{"compound": "amorphous In-Ga oxide (In:Ga = 1:1)", "system": "O atom (bonded to 1 In and 2 Ga; 2.83 Å from the defect) at an O vacancy holding one H (charge +1; as H on metal; the missing O was bonded to 1 In and 3 Ga; nearest metals Ga at 1.8 Å, In at 2.0 Å, Ga at 2.5 Å, Ga at 2.7 Å and Ga at 3.0 Å)", "method": "LAK on r²SCAN geometries", "remark": "such values missed their lab check; a learned potential made the glass", "¹⁷O quadrupole coupling C_Q (eQV_zz/h) [MHz]": 2.68}
{"compound": "bare Si(100), with buckled dimers (p(2×2))", "system": "reaction PH3 → PH2* + H*, 1.18 nm² cell, gas at 10 Pa", "method": "transition-state theory on optB88-vdW//r²SCAN+rVV10", "remark": "r2SCAN+rVV10 missed its lab check on sticking probabilities; a lower path may exist", "Arrhenius Ea of the reaction from the adsorbed state at 250 °C [eV]": 0.34, "log10 k_fwd (k_fwd in s⁻¹, adsorbed reactant) at 250 °C": 9.1, "base-10 logarithm of the reverse rate coefficient in s⁻¹ at 250 °C": 1.4, "log10 of the gross forward rate per site in s⁻¹ at 250 °C, not corrected for the reverse reaction": 4.6}
{"compound": "hydrogen-passivated (2×1) reconstruction of the silicon (001) surface, outside the reaction site", "system": "reaction SiH3Cl(g) → SiH3* + Cl* (dissociative adsorption) at the two atoms of one dimer (bare Ge and bare Ge), surface cell area 2.36 nm²", "method": "transition-state theory on RPBE//r²SCAN+rVV10", "remark": "r2SCAN+rVV10 missed its lab check on barriers", "common logarithm of the barrier-crossing frequency per free site, in s⁻¹, from the gas at 1 Torr and 400 °C": -2.6, "common logarithm of the barrier-crossing frequency per free site, in s⁻¹, from the gas at 1 Torr and 600 °C": -1.5, "common logarithm of the barrier-crossing frequency per free site, in s⁻¹, from the gas at 1 Torr and 800 °C": -0.8, "common logarithm of the barrier-crossing frequency per free site, in s⁻¹, from the gas at 1 Torr and 1000 °C": -0.2}
{"compound": "interstitial Fe inside the layer in free-standing monolayer 2H-MoS2", "method": "HSE06", "remark": "the same atoms are lower as another defect; not checked against measurements", "binding energy of the free neutral atom to the sheet (positive if bound) [eV]": -2.36}
{"compound": "amorphous InGaZnO4 (cooled at 3 K/ps)", "system": "O atom (bonded to 2 In and 1 Ga; 3.08 Å from the defect) at interstitial H (charge +1; as a hydroxyl; nearest metals Ga at 2.3 Å, Ga at 2.4 Å, In at 2.6 Å, Ga at 3.0 Å and Ga at 3.0 Å)", "method": "LAK on r²SCAN geometries", "remark": "such values missed their lab check; a learned potential made the glass", "¹⁷O quadrupole coupling C_Q (eQV_zz/h) [MHz]": 5.54}
{"compound": "CH2 adsorption complex on clean Rh(111)", "system": "molecular adsorbate, areal density 1.01 nm⁻²", "method": "rev-vdW-DF2", "remark": "the same calculation in r2SCAN+rVV10 missed its lab check; at best metastable, as a reacted form is lower in r2SCAN+rVV10", "adsorption energy E_ads (negative = exothermic) [eV]": -4.44}
{"compound": "SiO2/Si0.75Ge0.25(110) strained to Si", "system": "O atom (bonded to 2 Si at 1.63 to 1.67 Å with an angle of 127°; 3.2 Å from the defect's centre; 0.9 Å into the amorphous SiO2 from the interface) at a Si dangling bond (backed by two Si and one Ge) (charge 0; spin moment 1 μB; 0.9 Å into the Si0.75Ge0.25 from the interface) in a stack", "method": "PBEsol ΔSCF on HSE06 geometries", "remark": "atoms' shifts narrowly missed their lab check; one small model of the interface", "initial-state O 1s binding energy shift relative to the same atom in the defect-free structure [eV]": -0.01, "final-state contribution to the O 1s core-level shift relative to the same atom without the defect [eV]": -0.02}
{"compound": "gas-phase reaction cyclo[CH2CH2CH2CHCH] → CpH + H2", "method": "rev-vdW-DF2//PBE0-D3(BJ)", "remark": "the same calculation in ωB97M-V missed its lab check on main-group barriers", "activation enthalpy at 298 K (one step) [kJ/mol]": 204.0}
{"compound": "amorphous In-Ga-Zn-O (In:Ga:Zn = 1:1:4)", "system": "O atom (bonded to 1 In, 1 Ga and 1 Zn; 3.76 Å from the defect) at an O vacancy holding one H (charge +1; as H on metal; the missing O was bonded to 1 Ga and 2 Zn; nearest metals Ga at 1.7 Å, Zn at 1.9 Å, Zn at 2.9 Å, Ga at 3.4 Å and Zn at 3.4 Å)", "method": "r2SCAN", "remark": "such values missed their lab check; a learned potential made the glass", "¹⁷O quadrupole coupling C_Q (eQV_zz/h) [MHz]": 5.13, "electric field gradient asymmetry parameter": 0.40}
{"compound": "Al(CH3CH(CH2)CH3)2(EtCp) adsorbed on Al-terminated RuAl(100)", "method": "rev-vdW-DF2", "nearest-neighbour distance from adsorbate Al to surface Al [Å]": 2.52, "shortest Al–Ru bond length between adsorbate and surface [Å]": 2.71, "shortest C–Al bond length between adsorbate and surface [Å]": 2.08, "d_max(Al-C) within the adsorbate [Å]": 2.43, "longest carbon-carbon bond length in the adsorbate [Å]": 1.58}
{"compound": "lone manganese adatom on suspended monolayer 1H-WSe2 with one oxygen dopant replacing an Se atom of the upper face", "system": "landing site when arriving from above, periodic 81-atom sheet", "method": "HSE06+rVV10 on r²SCAN+rVV10 geometries", "highest occupied eigenvalue aligned to the electrostatic vacuum potential on the atom's side [eV]": -4.06, "LUMO level, with the atom-side vacuum level as zero [eV]": -3.57}
{"compound": "anion dissociation (Mo(CF3)Cl5⁻ → Mo(CF3)Cl4⁻ + Cl, gas phase)", "method": "ωB97M-V//ωB97X-D3(BJ)", "remark": "not checked against measurements; far from the other functionals", "dissociation energy (T = 0 K) [eV]": 1.62}
{"compound": "elementary step SiH4* + * → SiH3* + H* on Mo(321)", "method": "optB88-vdW//rev-vdW-DF2", "remark": "the same calculation in rev-vdW-DF2 missed its lab check; the path may rise further; it probably has a faster way to split; only an estimate, as no saddle converged; a reactant or product has no intact minimum", "transition-state energy referenced to the vapor-phase reactant [eV]": -1.98}
{"compound": "the gas-phase reaction SiH2I2 + HF → SiH2FI + HI", "method": "r²SCAN-D4//PBE0-D3(BJ)", "reaction enthalpy change, ΔH_rxn (298 K) [kJ/mol]": -54.2}
{"compound": "O-O dimer formed by self-trapped holes (peroxide, defect charge +2) in an amorphous oxide with cation ratio In:Ga:Zn = 2:1:1", "system": "within a few Å of a VBM O site, initial bond lengths: O–Zn 1.92 Å, O–In 2.06 and 2.13 Å", "method": "r2SCAN", "remark": "a learned potential made the glass; not checked against measurements, and a related check on crystals missed; one site in one model", "transition level ε(+2/0) measured down from the CBM [eV]": 1.22, "transition level ε(+2/0) measured from the VBM [eV]": 0.03}
{"compound": "Ru(cyclo-CCHCHCHCH)(CH3)(CO)2* → Ru(CH3)(CO)2* + cyclo-CCHCHCHCH* on Ru(0001)", "method": "harmonic transition-state theory on RPBE//rev-vdW-DF2", "log10 of the forward rate constant in s⁻¹ at 200 °C": 2.2, "log10 of the forward rate constant in s⁻¹ at 300 °C": 4.0, "log10 of the forward rate constant in s⁻¹ at 400 °C": 5.4, "log10 of the reverse rate constant in s⁻¹ at 300 °C, per site at unit coverages": 9.5}
{"compound": "β-phase Si3N4(0001) covered by 6.0 OH and 6.0 NH per nm²", "system": "reaction N-H* + Hf(OiPr)4 → N-Hf(OiPr)3* + iPrOH (Hf(OiPr)4 = tetraisopropoxohafnium), 10 Pa gas pressure, 1.50 nm² cell", "method": "transition-state theory on r²SCAN+rVV10", "remark": "this method missed its lab check on sticking probabilities; a lower path may exist; the slab has a lower form; with estimated vibrations", "log10(ν / s⁻¹) of the reaction out of the adsorbed state at 250 °C": 12.7, "log10 k_fwd (k_fwd in s⁻¹, adsorbed reactant) at 250 °C": 1.5}
{"compound": "gas-phase dissociation ZnEt(SMe)⁺ → ZnEt⁺ + SMe", "method": "ωB97M-V//ωB97X-D3(BJ)", "remark": "not checked against measurements", "dissociation energy (T = 0 K) [eV]": 1.84}
{"compound": "CH3NCCH2 adsorbed on Si-terminated NiSi2(111)", "method": "rev-vdW-DF2", "change in zero-point vibrational energy (ZPVE) upon adsorption [eV]": 0.07, "net Bader charge of the adsorbate [e]": -1.83, "work function shift on adsorption at 1 adsorbate per 1.15 nm² [eV]": -0.50, "top harmonic vibrational frequency of the adsorbed species [cm⁻¹]": 3008}
{"compound": "MgO", "system": "Ar(i) defect, growth conditions chosen to minimise the dopant's formation energy, Ar chemical potential 0 eV referenced to the element", "method": "r²SCAN with HSE06 band edges", "remark": "a lower state may be missing; the guest may have taken a host atom's site; not checked against measurements", "formation energy (charge +2, Fermi level at VBM) [eV]": 6.23}
{"compound": "substitutional N on the O site in amorphous In-Zn-O (In:Zn = 1:1)", "system": "at the oxygen position bound to zinc at 1.92, 1.96 and 2.04 Å and to indium at 2.21 Å before defect formation", "method": "HSE06 (relaxed in HSE06)", "remark": "a learned potential made the glass; not checked against measurements, and a related check on crystals missed; one site in one model", "V_O filling energy per ½N2 (charge 0 vacant, -1 occupied, εF at the CBM, negative if energy is released) [eV]": 1.16, "V_O filling energy per ½N2 (charge +2 vacant, -1 occupied, εF at the CBM, negative if energy is released) [eV]": 1.94}
{"compound": "Cl-atom loss on electron ionization of gaseous BClBr2 (products: BBr2⁺ + Cl + 2 e⁻)", "method": "PBE0-D3(BJ)//ωB97X-D3(BJ)", "remark": "not checked against measurements", "thermodynamic threshold energy at 0 K [eV]": 12.18}
{"compound": "gaseous CoI2", "system": "10 Pa in a N2 background of 100 Pa", "method": "unimolecular rate theory on r²SCAN-D4//PBE0-D3(BJ)", "remark": "the same calculation in ωB97M-V missed its lab check on main-group rates; spin-orbit coupling is treated only roughly", "common logarithm of the upper bound to the total one-step unimolecular thermal decomposition rate in s⁻¹ at 100 °C": -29.7, "common logarithm of the upper bound to the total one-step unimolecular thermal decomposition rate in s⁻¹ at 200 °C": -21.2, "common logarithm of the upper bound to the total one-step unimolecular thermal decomposition rate in s⁻¹ at 300 °C": -15.7, "common logarithm of the upper bound to the total one-step unimolecular thermal decomposition rate in s⁻¹ at 400 °C": -11.9}
{"compound": "NEt3 adsorbed on TiN(111), with a full layer of O in the places of the next N, and H on one O in three", "system": "molecular adsorbate, areal density 1.08 nm⁻²", "method": "r²SCAN+rVV10", "remark": "an idealized termination; at best metastable, as a reacted form is lower in r2SCAN+rVV10", "smallest interatomic distance between non-bonded adsorbate H and surface Ti atoms [Å]": 3.00, "largest-magnitude change in C-C bond length on adsorption (signed) [Å]": 0.015, "largest adsorption-induced change in C-H bond length [Å]": -0.014}
{"compound": "hexagonal wurtzite ZnO(0001) slab between the N-terminated (111) surfaces of two NbN electrodes shorted together", "system": "8-cation-layer monodomain film, abrupt interfaces, NaCl-type NbN strained to match", "method": "LDA on r²SCAN+rVV10 geometries", "remark": "the same calculation in r2SCAN+rVV10 missed its lab check; an electrode reconstructed; sensitive to the k-mesh; carriers spilled into the film in r2SCAN+rVV10, so barriers and fields reflect a pinned band edge, not the interface; includes any change in the interface's bonding", "switching-induced shift of the electron injection barrier (P away from minus toward the electrode) [eV]": -0.52}
{"compound": "the aqueous oxidation of the Si-Si bond of Si(SiH3)(CH3)(OH)-SiH3 (a cluster model of silicon with carbon) by peracetic acid", "system": "3 further explicit waters, etchant at 1 mol/L, multistep oxidation", "method": "ωB97M-V/SMD//B3LYP-D4", "remark": "this method missed its lab check; the change with temperature is unreliable", "ΔG‡(80 °C, largest rise from reactants or any earlier minimum) [kJ/mol]": 112.5, "lg(k/s⁻¹) per bond from Eyring theory at 80 °C and c(etchant) = 1 mol/L": -3.8}
{"compound": "the reaction NH2NH* → NH2* + NH* on Mo/N-terminated β-Mo2N(001)", "method": "harmonic transition-state theory on rev-vdW-DF2", "remark": "this method missed its lab check on barriers", "log10 of the forward rate constant in s⁻¹ at 200 °C": 8.1, "log10 of the forward rate constant in s⁻¹ at 300 °C": 9.1, "log10 of the forward rate constant in s⁻¹ at 400 °C": 9.8, "log10 of the reverse rate constant in s⁻¹ at 300 °C, per site at unit coverages": -8.1}
{"compound": "an adatom of Cl on free-standing monolayer 1T-SnS2", "method": "r²SCAN+rVV10", "remark": "not checked against measurements", "binding energy of the free neutral atom to the sheet (positive if bound) [eV]": 0.76}
{"compound": "thermal ALD of iridium on Ir(111) with IrH(PF3)4 as the precursor, followed by O2 and then NH3", "system": "doses: 10 Pa for 2 s then 100 Pa for 10 s then 100 Pa for 10 s, with 5 s purges", "method": "a mean-field microkinetic model on r²SCAN+rVV10//rev-vdW-DF2 (worse than guessing on published processes)", "remark": "this model missed its lab check; unlimited, CVD-like growth from an endless supply of gas; not yet steady", "net Ir growth per cycle at 200 °C [atoms/nm²]": 0.67}
{"compound": "amorphous In-Ga-Zn-O (In:Ga:Zn = 1:3:2)", "system": "O atom (bonded to 1 In and 2 Zn; 2.52 Å from the defect) at interstitial H (charge -1; as H on metal; nearest metals Ga at 1.5 Å, Zn at 2.5 Å, In at 2.5 Å, Ga at 3.0 Å and Zn at 3.4 Å)", "method": "LAK on r²SCAN geometries", "remark": "such values missed their lab check; a learned potential made the glass; usually not the lowest form at this charge", "¹⁷O quadrupole coupling C_Q (eQV_zz/h) [MHz]": 4.84}
{"compound": "gaseous IrF(CO)2", "system": "name: dicarbonylfluoroiridium", "method": "ωB97M-V//ωB97X-D3(BJ)", "Ir 5d character of the added electron's orbital in the geometry-optimised anion [%]": 35, "C 2p character of the added electron's orbital in the geometry-optimised anion [%]": 22, "C 2s character of the added electron's orbital in the geometry-optimised anion [%]": 14, "O 2p character of the added electron's orbital in the geometry-optimised anion [%]": 10, "F 2p character of the added electron's orbital in the geometry-optimised anion [%]": 5, "Ir 6s character of the added electron's orbital in the geometry-optimised anion [%]": 4}
{"compound": "amorphous Ga-Zn-O with Ga:Zn = 2:1", "system": "Ga atom (bonded to 4 O at 1.85 to 1.89 Å), defect-free, melt-quenched sample 1", "method": "r2SCAN", "remark": "such values missed their lab check; a learned potential made the glass", "C_Q(⁷¹Ga) [MHz]": -9.3, "electric field gradient asymmetry parameter": 0.72}